Simulation summary

Task: estimate the SCAN+rVV10 result for hafnium(IV) selenide in R-3m, #166 (-3% (0001) biaxial strain).
Answer: energy difference ΔE with respect to the unstrained lattice 22.67 meV atom⁻¹ and mean in-plane normal stress in the tension-positive convention -4.799 GPa

Q: What does r2SCAN+D3(BJ) give for O1-NiO2 in P-3m1 (+0.75% uniaxial strain along [1-100])?
A: The energy difference ΔE with respect to the unstrained lattice is 0.549 meV atom⁻¹ and the uniaxial stress (tension positive) is 2.631 GPa.

Task: estimate the vdW-DF3-opt1 result for calcium monotelluride in P63/mmc, #194 (uniaxially strained by +1.5% along [1-100], zero transverse strain).
Answer: energy difference ΔE with respect to the unstrained lattice 1.478 meV atom⁻¹ and uniaxial stress (tension positive) 0.998 GPa

Q: What does DFT (PBEsol) give for La3CuSnSe7 in P63, #173 (ε_[11-20] = -1.5%, uniaxial)?
A: The energy difference ΔE with respect to the unstrained lattice is 1.310 meV atom⁻¹ and the uniaxial stress (tension positive) is -1.098 GPa.